First-principles data

formula; system; method; remark; log10 of the zero-point-corrected forward rate per second (at 125 °C); log10 of the zero-point-corrected forward rate per second (at 400 °C); log10 of the zero-point-corrected reverse rate per second (at 125 °C); log10 of the zero-point-corrected reverse rate per second (at 400 °C)
non-defective Zn–O linkage near the a-SiO2/a-InGaZnO4 heterointerface (model 2); 0.1 Å into the amorphous SiO2 from interface 1, total charge 0, reaction: Zn-O + H2 → Zn-H + H-O; HSE06 + transition-state theory with a kT/h prefactor; "one path at one site in one model; may include a change elsewhere in the stack; not checked against measurements"; -5.7; 2.1; -2.7; 3.9